DFT results

Ru3Cu3NbTa (P4mm) (on the lattice of TaNbCu3Al3) was studied in DFT-PBEsol (remark: without LO-TO splitting), where its highest-frequency Γ mode without LO–TO splitting equals 217 cm^-1.

CdZn7S7Se (P3m1) was studied in DFT-r2SCAN (remark: without LO-TO splitting), where its highest-frequency Γ mode without LO–TO splitting equals 339 cm^-1.

HfSc2Te4 (Cmmm) (-1% biaxial strain in the (001) plane) was studied in DFT-r2SCAN (remark: without LO-TO splitting), where its highest-frequency Γ mode without LO–TO splitting equals 240 cm^-1.

Be2F3I (Cm) was studied in rVV10 (remark: without LO-TO splitting), where its highest-frequency Γ mode without LO–TO splitting equals 989 cm^-1.

Bi4As2Se3 (P-3m1) (-3% uniaxial strain along [1-100]) was studied in HSE06+D3 (remark: without LO-TO splitting), where its highest-frequency Γ mode without LO–TO splitting equals 189 cm^-1.

VHf2CN2 (Imm2) was studied in DFT-PBEsol (remark: not the ground state; doubtful; without LO-TO splitting), where its highest-frequency Γ mode without LO–TO splitting equals 686 cm^-1.

GaAlIn2SbAs3 (Cm) was studied in DFT-r2SCAN (remark: without LO-TO splitting), where its highest-frequency Γ mode without LO–TO splitting equals 331 cm^-1.

Pt4Pd3In (I4/mmm) was studied in SevenNet-0 (machine-learned potential) (remark: without LO-TO splitting), where its highest-frequency Γ mode without LO–TO splitting equals 152 cm^-1.

Within DFT-r2SCAN, α-Ti (P63/mmc) (+2.4% biaxial strain in the (10-10) plane) (remark: without LO-TO splitting) is found to have a highest-frequency Γ mode without LO–TO splitting of 148 cm^-1.

ZnBe3S3Se (P3m1) was studied in DFT-PBEsol (remark: without LO-TO splitting), where its highest-frequency Γ mode without LO–TO splitting equals 629 cm^-1.

Within BLYP, MgBa2Te2Cl2 (I4/mmm) (remark: without LO-TO splitting) is found to have a highest-frequency Γ mode without LO–TO splitting of 188 cm^-1.

Within DFT-PBEsol, ZrNbC2 (R3m) (remark: without LO-TO splitting) is found to have a highest-frequency Γ mode without LO–TO splitting of 668 cm^-1.

BaKSeI (P4/mmm) was studied in PET-OMAD-S (machine-learned potential) (remark: without LO-TO splitting), where its highest-frequency Γ mode without LO–TO splitting equals 148 cm^-1.

Within DFT-PBEsol, CdMgSTe (P3m1) (remark: without LO-TO splitting) is found to have a highest-frequency Γ mode without LO–TO splitting of 343 cm^-1.

Within MACE-MPA-0 (machine-learned potential), Ga2Cd2O5 (R3m) (remark: without LO-TO splitting) is found to have a highest-frequency Γ mode without LO–TO splitting of 552 cm^-1.

W3VSe4Te4 (Pmm2) was studied in r2SCAN+rVV10 (remark: without LO-TO splitting), where its highest-frequency Γ mode without LO–TO splitting equals 316 cm^-1.

Hf4C3O (Cmmm) was studied in DFT-PBEsol (remark: without LO-TO splitting), where its highest-frequency Γ mode without LO–TO splitting equals 679 cm^-1.

Within DFT-PBEsol, ZnNiLaGe2 (I-4m2) (remark: without LO-TO splitting) is found to have a highest-frequency Γ mode without LO–TO splitting of 242 cm^-1.

Within r2SCAN+D3(BJ), MoW3S4Te4 (P3m1) (-1% biaxial strain in the (0001) plane) (remark: without LO-TO splitting) is found to have a highest-frequency Γ mode without LO–TO splitting of 426 cm^-1.

Gd2Cu2GeSn (P-6m2) was studied in DFT-PBEsol (remark: without LO-TO splitting), where its highest-frequency Γ mode without LO–TO splitting equals 238 cm^-1.

Within DFT-r2SCAN, AlC2 (P6/mmm) (on the lattice of AlB2) (remark: without LO-TO splitting) is found to have a highest-frequency Γ mode without LO–TO splitting of 342 cm^-1.

AlInTe3 (P2_1/m) (+1.2% shear strain between [010] and [001]) was studied in r2SCAN+D3(BJ) (remark: without LO-TO splitting), where its highest-frequency Γ mode without LO–TO splitting equals 398 cm^-1.

ZnTa2O6 (P42/mnm) (+3% uniaxial strain along [001], other dimensions held) was studied in DFT-PBEsol (remark: without LO-TO splitting), where its highest-frequency Γ mode without LO–TO splitting equals 854 cm^-1.

Within PET-MAD-S 1.6+D3(BJ) (machine-learned potential), GeAsSe (Pnna) (remark: without LO-TO splitting) is found to have a highest-frequency Γ mode without LO–TO splitting of 313 cm^-1.